At the HISS level, Co3Pt4Cu (110) (P4/mmm) (7.6 Å thick) (remark: doubtful: the cells may be in different spin or electronic states, so their differences needn't come from the stated change) shows a workfunction of 4.85 eV.